At the PBEsol level, the magnesium cadmium mercury sulfide MgCdHgS3 (space group Cm, #8) shows a heat of formation of -0.73 eV/atom. According to vdW-DF-cx, Cs2BiOF5 (space group I4mm, #107) has a heat of formation of -2.28 eV/atom. At the PET-OMat-S (machine-learned potential) level, the Ni-Mn-Cu compound Ni4Mn3Cu (space group Fmm2, #42) shows a heat of formation of 0.03 eV/atom. According to WC, ZrTiCSe (space group P-6m2, #187) (remark: doubtful: it includes the strain energy of another functional's geometry) has a heat of formation of -1.23 eV/atom. At the WC level, ordered CaLaAgSe0.5S2.5 (space group Cm, #8) (remark: doubtful: it includes the strain energy of another functional's geometry) shows a heat of formation of -1.65 eV/atom. According to AM05, MoPtNi2 (space group I-4m2) has a heat of formation of -0.21 eV/atom. At the RPA@r2SCAN level, the niobium silver carbide Nb2AgC (space group R-3m, #166) shows a heat of formation of -0.27 eV/atom. At the HSE06 level, NiPTe (space group P3m1) (remark: doubtful: it includes the strain energy of another functional's geometry) shows a heat of formation of -0.11 eV/atom.